DFT (PBEsol) predicts that intermetallic ZrVSn [No. 129] (on the lattice of ZrTiSn) has a calculated energy band gap of 0.00 eV.
DFT (PBEsol) predicts that ordered Cs0.5Na0.5MgSb0.25As0.75 [No. 107] has an electron band mass of 0.13 m₀.
HSE06 hybrid DFT gives ordered PbGe0.5Sn0.5 [No. 25] an average volume per atom of 35.2 A^3/atom.
r2SCAN meta-GGA gives the niobium vanadium cobalt antimonide NbVCo2Sb2 [No. 115] a lowest ω_opt(Γ) (< 0 if imaginary) of 63.45 cm^-1.
r2SCAN meta-GGA gives Cd2HgSeS2 [No. 44] a calculated energy band gap of 0.65 eV.
OFR2 gives the zirconium tantalum niobium nitride ZrTaNb2N4 [No. 156] an average volume per atom of 10.8 A^3/atom.
DFT (PBEsol) gives the lead gallium aluminum sulfide PbGaAlS4 [No. 125] a formation energy per atom of -0.82 eV atom⁻¹.
HSE06 hybrid DFT gives Mg2Cd3ZnO6 [C2] a calculated energy band gap of 2.45 eV.